First-principles data

Calculations on K₃SI in No. 146 with PBE (remark: without LO-TO splitting) yield a top zone-centre optical mode of 209 1/cm.
Calculations on HfTiNbWN₄ in No. 10 with PBEsol yield a volume of 10.3 A^3/atom.
With GFN1-xTB (tight binding), we obtain for Ge₆O in No. 162 (at p = 10 GPa) (remark: doubtful: it relaxed to a cell whose proportions differ from the given one's by over 8%) a DOS near EF (about ±0.2 eV) of 0.605 states/eV per atom.
Calculations on an ultrathin sheet of ordered InSe₀.₇₅S₀.₂₅ with PBE+D3(BJ) (remark: doubtful) yield an ionization potential of 6.14 eV.